1. Lu2MnSe4 (I4_1/amd, no. 141), point defect Hf_{Lu}, 1 in 8: DFT-PBEsol (remark: doubtful: the moment doesn't fit the electron count, so bands are partly filled on this k-mesh) total magnetization of the cell 19.22 μ_B, maximum site-projected spin moment 4.194 μ_B
2. LiLa2FeO6 (R-3, no. 148), point defect Hf_{La}, 1 in 8: DFT (r2SCAN) (remark: not the ground state) total magnetization of the cell 11 μ_B, maximum site-projected spin moment 2.398 μ_B
3. Rh2Pd13 (P-1, no. 2), point defect Au_{Rh}, 1 in 4: DFT (r2SCAN) (remark: doubtful: a missing or small moment may come from starting with too little spin, or none) total magnetization of the cell 0.000 μ_B, maximum site-projected spin moment 0.012 μ_B
4. chalcopyrite AgAlSe2 (I-42d), V substituting for Ag, 10% V: AK13 total magnetization of the cell 4 μ_B, maximum site-projected spin moment 3.141 μ_B
5. orthorhombic InVO4, point defect Al_{V}, 1 in 6: r2SCAN+rVV10 total magnetization of the cell 2 μ_B, maximum site-projected spin moment 0.758 μ_B
6. monoclinic InTaO4, point defect Pt_{In}, 12.5% Pt: DFT (r2SCAN) total magnetization of the cell 1 μ_B, maximum site-projected spin moment 0.574 μ_B
7. HfVBr6 (P-31m), neutral Hf interstitial, 24-atom cell: rev-vdW-DF2 total magnetization of the cell 8.939 μ_B, maximum site-projected spin moment 2.338 μ_B
8. Zr2Ti2CrN5 (I4mm, no. 107), point defect V_{Zr}[0] (site 2 of 2), 50-atom cell: hybrid DFT (HSE06) (remark: not the ground state; doubtful) total magnetization of the cell 14 μ_B
9. chalcopyrite CuGaS2 (I-42d), Ge substituting for Ga, 1 in 8: DFT-PBEsol (remark: doubtful) total magnetization of the cell 0.081 μ_B, maximum site-projected spin moment 0.010 μ_B
10. RbAgH2Br4 (I222, no. 23), point defect O_{Br}, 1 in 16: DFT-PBEsol total magnetization of the cell 1 μ_B, maximum site-projected spin moment 0.292 μ_B
11. B6P2AsSb3 (P3m1, no. 156), point defect V_{B}[0] (next to 3 As and 1 Sb), 48-atom cell: TASK (remark: doubtful: the moment doesn't fit the electron count, so bands are partly filled on this k-mesh) total magnetization of the cell 1.325 μ_B, maximum site-projected spin moment 0.155 μ_B
12. SnGe4SiN8 (I-4), neutral N vacancy (next to 2 Ge and 1 Si), 28-atom cell: r2SCAN+D3(BJ)-ATM total magnetization of the cell 1 μ_B, maximum site-projected spin moment 0.108 μ_B
13. scheelite-type ScVO4 (I4_1/a, no. 88), point defect Mn_{V}, 1 in 4: MS-B86bl total magnetization of the cell 1.998 μ_B, maximum site-projected spin moment 1.614 μ_B
14. α-cristobalite GeO2 (P4_12_12, no. 92), point defect Pd_{Ge}, 1 in 8: DFT (r2SCAN) total magnetization of the cell 2 μ_B, maximum site-projected spin moment 0.740 μ_B
15. SbPbF7 (P-1), In substituting for Pb, 1 in 4: r2SCAN+rVV10 total magnetization of the cell 1 μ_B, maximum site-projected spin moment 0.226 μ_B
16. Pt8Cu (I4/mmm, no. 139), point defect Ni_{Pt} (next to 2 Cu and 10 Pt), 12.5% Ni: DFT (r2SCAN) (remark: doubtful) total magnetization of the cell 1.899 μ_B
17. U3Pd3Sb4 (I-43d, no. 220), point defect Si_{Sb}, 6.25% Si: TASK total magnetization of the cell 24.99 μ_B, maximum site-projected spin moment 2.255 μ_B
18. Sn3GeSi6 (R3m, no. 160), point defect In_{Sn} (site 2 of 3), 1 in 12: hybrid DFT (HSE06) (remark: doubtful) total magnetization of the cell 0.000 μ_B, maximum site-projected spin moment 0.000 μ_B
19. FrPbF3 (R3c, no. 161), point defect V_{Fr}[0], 30-atom cell: LAK (remark: doubtful: the moment doesn't fit the electron count, so bands are partly filled on this k-mesh) total magnetization of the cell 0.556 μ_B, maximum site-projected spin moment 0.088 μ_B
20. wolframite-type MgWO4, point defect Ge_{W}, 1 in 8: mBEEF total magnetization of the cell 2 μ_B, maximum site-projected spin moment 0.728 μ_B
21. Ba3SSe2 (P-3m1, no. 164), point defect V_{Se}[0], 24-atom cell: PBEsol+D3(BJ) total magnetization of the cell 0.000 μ_B, maximum site-projected spin moment 0.000 μ_B
22. CaLa2RuO6 (P21/c), neutral Ca-on-Ru antisite, 40-atom cell: r2SCAN+D3(BJ) total magnetization of the cell 8 μ_B, maximum site-projected spin moment 1.698 μ_B
23. LiNb3O8 (Cm, no. 8), point defect Mg_{Li}, 1 in 4: r2SCAN+rVV10 (remark: doubtful) total magnetization of the cell 0.994 μ_B
24. BiSb5Se3Te6 (P3m1, no. 156), point defect Bi_{Se}[0] (next to 6 Sb), 45-atom cell: HSE06+D3(BJ) (remark: doubtful) total magnetization of the cell 0.500 μ_B, maximum site-projected spin moment 0.080 μ_B